Computed values

Crystal  Symmetry  System  Method  Remark  Result
bare Cu(111)  -  ordered monolayer of the carboxylic acid C12H24O2 (R-COOH → RCOO* + ½ H2, R = undecyl)  rev-vdW-DF2  this kind of calculation missed its lab check  packing density with the lowest energy per molecule (out of 3.64, 4.55 and 5.21) 4.55 molecules/nm²
reaction Ru(Me-amd)2* → Ru(CH3NC(CH3)NCH2)(Me-amd)* + H* on Ru/Si-terminated CsCl-type RuSi(110)  -  Me-amd: N,N'-dimethylacetamidinate  rev-vdW-DF2  this method missed its lab check; the barrier may be far too high, as the path may not begin at the reactant's lowest pose  activation barrier from the adsorbed reactant 1.35 eV
single H substituting for one O in amorphous In–Zn oxide of composition In:Zn = 1:3  -  -  HISS  a learned potential made the glass; not checked against measurements; some of its traps are shallow in r2SCAN, and may ionise in a larger cell  standard deviation over sites of the transition level (+1/-1) 0.28 eV; standard deviation over sites of the transition level (+1/-1, after any downhill hop at each charge) 0.28 eV
adsorbed BC on Mo(321)  -  -  rev-vdW-DF2  -  shortest bond from adsorbate B to surface Mo 2.22 Å; shortest bond from adsorbate C to surface Mo 2.02 Å; B-C bond length within the adsorbate 1.49 Å
β-Si3N4(0001) with 6.0 NH2 and 6.0 NH per nm²  -  band of the rock of NH2 bonded to Si (the highest in wavenumber of 3 such; one mode per cell) at the reacting site after the step N-H* + Hf(NMe2)4 → N-Hf(NMe2)3* + HNMe2, 1.5 nm² cell  r²SCAN+rVV10  the product may have lower forms  share of the named motion in the band 67 %
CF4 adsorbed on the amorphous HfO2 surface carrying 6.7 OH per square nanometre  -  non-dissociative adsorption, θ = 0.84 nm⁻²  r²SCAN+rVV10  one small patch, and a learned potential made the glass  net Bader charge on the adsorbate -0.04 e; vacuum level shift on adsorption -0.05 eV
reactant complex of the gas-phase ligand exchange Pt(acac)2 + AlH3 → PtH(acac) + AlH2(acac)  -  singlet; acac: acetylacetonate  PW6B95-D3(BJ)//ωB97X-D3(BJ)  not checked against measurements  enthalpy at 298 K relative to the separated reactants -80.3 kJ/mol
unpassivated TiN(100) surface  -  reaction MoO2Cl2 → MoO2Cl* + Cl* (dissociative adsorption), 1.16 nm² surface cell  r²SCAN+rVV10  this method missed its lab check on barriers  activation barrier (from the adsorbed state) 0.87 eV; transition-state energy (relative to the separated reactants) -3.99 eV; reverse barrier 0.26 eV
amorphous oxide with a metal composition of In:Ga:Zn = 1:3:2  -  O atom (bonded to 2 Ga and 2 Zn; 3.04 Å from the defect) at an O vacancy holding one H (charge -1; as H on metal; the missing O was bonded to 1 In, 1 Ga and 2 Zn; nearest metals Ga at 1.5 Å, Zn at 1.9 Å, Zn at 2.6 Å, In at 2.7 Å and Ga at 3.6 Å)  LAK on r²SCAN geometries  such values missed their lab check; a learned potential made the glass; it may ionize in a larger cell; metals trap two of the electrons, and in HSE06 such forms are almost never as stable as charge +1  quadrupole coupling C_Q of ¹⁷O -1.86 MHz
alpha-Al2O3  R-3c  C at the O position (CO), charge +1, spin 1/2, about C1 symmetry, nucleus: O with 4 Al at 1.83 to 1.99 Å, 2.51 Å from the atom with the most spin  HSE06  this charge is never the stable one  principal ¹⁷O hyperfine value (smallest in size) -12.0 MHz; principal ¹⁷O hyperfine value (middle in size) -12.1 MHz; principal ¹⁷O hyperfine value (largest in size) -42.2 MHz; core-polarization part of the isotropic ¹⁷O hyperfine coupling 7.91 MHz
HCOO* dissociation to CO2* + H* at the (0001) surface of ruthenium  -  -  harmonic transition-state theory on RPBE//rev-vdW-DF2  -  log10 of the forward rate constant in s⁻¹ (200 °C) 5.3; log10 of the forward rate constant in s⁻¹ (300 °C) 6.6; log10 of the forward rate constant in s⁻¹ (400 °C) 7.6; log10 of the backward rate constant in s⁻¹ (300 °C, per site at unit coverages) 8.4
interstitial O near the interface of HfO2 on Si(001)  -  3.5 Å into the Si from interface 1, the upper (001) face of Si against HfO2, bonded to 2 Si at charge 0  HISS  one site in one model; shallow levels aren't counted  stable charge across the gap of Si 0.00 e
amorphous InGaZnO4 generated with a cooling rate of 3 K/ps  -  O atom (neighbours Ga at 1.94 Å (which has 5 O), In at 2.08 Å (5 O), In at 2.20 Å (6 O), In at 2.24 Å (6 O)), sample 4, generated by quenching, no defect introduced, smeared by 1 eV, energy axis anchored to the peak position measured for ZnO  r²SCAN with a full core hole  not checked against measurements; a learned potential made the glass  peak cross-section of the O K-edge absorption (1st of 2 peaks) 1.07 Mb; peak cross-section of the O K-edge absorption (2nd of 2 peaks) 0.88 Mb
substrate-free Hf0.5Zr0.5O2 film 6 cation layers thick, cut parallel to the (100) plane of the monoclinic P21/c crystal  -  Hf and Zr ordered on alternate planes, 2 peroxide-forming O added to each side of the 27 Å² slab cell  LDA on r²SCAN+rVV10 geometries  not checked against measurements  surface energy (mean of both faces, relative to the crystal and free O2 at 0 K) 1.79 J/m²; energy relative to the bulk monoclinic (P21/c) phase and free O2 at 0 K 512.1 meV per cation; energy change from the bare film (per O added as a peroxide, taking up O2, negative if favorable) -0.106 eV; magnitude of the difference between its faces' vacuum levels 0.01 eV
gas-phase dissociative electron attachment e⁻ + AlHEt → AlEt + H⁻  -  -  B2GP-PLYP-D3(BJ)//ωB97X-D3(BJ)  not checked against measurements  thermochemical threshold energy at 0 K 1.47 eV
gaseous Bi(OMe)  -  name: methoxobismuth  ωB97M-V without VV10//ωB97X-D3(BJ)  -  dipole moment 1.73 D